Computed values

Hg2GaSCl2 [C2/m] was studied in HSEsol (remark: without LO-TO splitting), where its ω$_{max}$(Γ) equals 385 cm^-1.

Within r2SCANh, Zn3Si2P6H4 [I-42d] (remark: without LO-TO splitting) is found to have an ω$_{max}$(Γ) of 2489 cm^-1.